Computed values

- polar orthorhombic (Pca21) HfO2 with Gd on 12.5% of the cation sites and F on 6.25% of the anion sites, stress-free, one SQS (Hf28Gd4O60F4), homogeneous switching, polar layers become spacers and spacers become polar: r²SCAN+rVV10 (remark: another path to the same state is lower; 4f levels left out) volume per cation site (at the transition state) 36.19 Å³, theoretical band gap (at the transition state) 5.29 eV
- bare RuAl (110) substrate, C atom (in C12H13Ru; bonded to H and 2 C, and to Ru of the surface; one of 2 alike) of reacted (benzene)(1,3-cyclohexadiene)ruthenium (split into C12H13Ru (on Al and Ru) and H (on Ru)), surface concentration Γ = 1.00 nm⁻²: PBEsol ΔSCF on r²SCAN+rVV10 geometries (remark: not checked against measurements; other products may be lower) core-level C 1s binding-energy shift (relative to C bonded to H, 2 C and Ru in gaseous Ru(C6H6)(chd), a mean over 6 such atoms, after adding the adsorbate-free surface's work function) -1.26 eV